Simulation summary

According to AM05, hexagonal MnWP2 (space group P6_3/mmc, no. 194) (remark: doubtful) has a spin polarisation near the Fermi level of -13.01 %.
At the DFT-LDA level, tetragonal Hf3FeIr2 (space group P4/mmm, no. 123) shows a spin polarisation near the Fermi level of 13.53 % and a largest spin moment on one atom of 0.990 μB.
According to DFT (r2SCAN), cubic DyAgCu4 (space group F-43m, no. 216) (under biaxial strain of -1% in the (111) plane) has a spin polarisation near the Fermi level of -60.74 % and a largest spin moment on one atom of 4.658 μB.
At the WC level, tetragonal Sc5Co4Si (space group P4/mmm, no. 123) (remark: doubtful) shows a spin polarisation near the Fermi level of 39.03 %.
According to DFT (PBEsol), cubic LaSm3N4 (space group Pm-3m, no. 221) (uniaxial [110] strain of -3.6%) has a spin polarisation near the Fermi level of 98.53 %, a largest spin moment on one atom of 5.069 μB, an energy relative to the unstrained cell of 13.06 meV/atom and a uniaxial stress, positive in tension of -7.197 GPa.
According to DFT (PBEsol), trigonal Ce2O3 (space group P-3m1, no. 164) (under biaxial strain of -4.5% in the (11-20) plane) has a spin polarisation near the Fermi level of 92.12 %, a largest spin moment on one atom of 0.886 μB, an energy relative to the unstrained cell of 38.06 meV/atom and a mean in-plane stress, positive in tension of -9.244 GPa.
At the DFT (PBEsol) level, cubic Ca3IrO6 (space group Fm-3m, no. 225) shows a spin polarisation near the Fermi level of 4.12 % and a largest spin moment on one atom of 0.674 μB.
According to DFT (r2SCAN), monoclinic Au5Ni4 (space group C2/m, no. 12) (remark: doubtful) has a spin polarisation near the Fermi level of -58.33 %.
According to DFT-LDA, trigonal ordered VSnS3.5Se0.5 (space group P3m1, no. 156) (external pressure of 1 GPa) has a spin polarisation near the Fermi level of 65.36 % and a largest spin moment on one atom of 1.099 μB.
At the DFT (r2SCAN) level, trigonal BaRhTeO6 (space group P312, no. 149) shows a spin polarisation near the Fermi level of -99.86 % and a largest spin moment on one atom of 0.588 μB.
According to DFT (r2SCAN), cubic Rb2AgRuF6 (space group Fm-3m, no. 225) has a spin polarisation near the Fermi level of -100 % and a largest spin moment on one atom of 0.833 μB.
At the DFT (r2SCAN) level, trigonal NiTi (space group P31m, no. 157) (uniaxial [0001] strain of +1%) shows a spin polarisation near the Fermi level of 21.72 % and a largest spin moment on one atom of 0.351 μB.
According to DFT (r2SCAN), tetragonal V5Ru4Co (space group P4/mmm, no. 123) (under biaxial strain of -0.75% in the (001) plane) has a spin polarisation near the Fermi level of 68.99 %, a largest spin moment on one atom of 1.520 μB, an energy relative to the unstrained cell of 1.693 meV/atom and a mean in-plane stress, positive in tension of -2.526 GPa.
At the TPSS level, cubic InVF6 (space group Fm-3m, no. 225) (lattice fixed to that of LuVF6) shows a spin polarisation near the Fermi level of 100 % and a largest spin moment on one atom of 1.851 μB.
According to DFT (PBEsol), tetragonal NpCu4Al8 (space group I4/mmm, no. 139) (+4.5% (001) biaxial strain, out-of-plane dimension fixed) has a spin polarisation near the Fermi level of 54.26 % and a mean in-plane stress, positive in tension of 9.910 GPa.
At the WC level, cubic Laves phase PuAl2 (remark: not the ground state) shows a spin polarisation near the Fermi level of 77.05 % and a largest spin moment on one atom of 4.960 μB.